Compound; Case; Theory; Remark; α_iso (static, electronic) [Å3]
gaseous Ge(hmds)2; name: bis(bis(trimethylsilyl)amido)germanium; ωB97M-V without VV10//ωB97X-D3(BJ); not checked against measurements; 42.5